1. α-Ge, (Al_Ge + S_Ge) complex, at the measured lattice, charge 0, spin 1/2, about C3v symmetry, nucleus: S with 1 Al at 2.41 Å and 3 Ge at 2.51 to 2.52 Å, part of the defect, 2.51 Å from the atom with the most spin: DD-PBE0 on HSE06 geometries (remark: the cell is far too small for this state; sensitive to the k-mesh) quadrupole coupling eQVzz/h of ³³S 7.98 MHz, net spin on the atom (in its Voronoi cell) 0.054 electrons